Computed values

With ωB97M-V//r2SCAN+rVV10, we obtain for AlMe2(OiPr) adsorbed on dried amorphous SiO2, with strained, exposed Si and 1.4 free OH per nm² (coverage 0.69 per nm², intact) (remark: the same calculation in r2SCAN+rVV10 missed its lab check; one small patch, and a learned potential made the glass; counts from the monomer, though the vapour can be largely dimers; the surface is metastable, as it has a lower form; at best metastable, as a reacted form is lower in r2SCAN+rVV10) an adsorption energy (negative if bound) of -2.39 eV.
Calculations on ZrCl4 on CH3-terminated Si(111), all top-layer Si dangling bonds capped by CH3 (molecularly adsorbed at 0.87 per nm²) with ωB97M-V//r2SCAN+rVV10 (remark: not checked against measurements) yield an adsorption energy (negative if bound) of -0.44 eV.